DFT results

With DFT-r2SCAN, we obtain for AgSe₂ (Pnnm) a G-modulus of 16 GPa and a modulus of elasticity of 45 GPa.

With r2SCAN+rVV10, we obtain for AgCd₂AlS₄ (I4̄2m) a G-modulus of 18 GPa and a modulus of elasticity of 49 GPa.

With r2SCAN+rVV10, we obtain for BaGa₂As₂ (P2₁/c) a G-modulus of 28 GPa and a modulus of elasticity of 69 GPa.

Calculations on KNaGdNbO₅ (P4/nmm) with DFT-r2SCAN yield a G-modulus of 42 GPa and a modulus of elasticity of 108 GPa.